α-cristobalite SiO2(101) surface with 4.9 single silanol groups per nm², band of the Si-O stretch of OH bonded to Si (the higher in wavenumber of 2 such; one mode per cell) at the reacting site after the step Mg-O-H* + Hf(NMe2)4 → Mg-O-Hf(NMe2)3* + HNMe2 (earlier: MgCp2 binds at O-H and loses Cp as CpH, then H2O replaces the grafted group's Cp with OH, releasing CpH), simulation cell of 1.6 nm² by rev-vdW-DF2 (remark: the product may have lower forms) => mean length of the stretching bonds 1.619 Å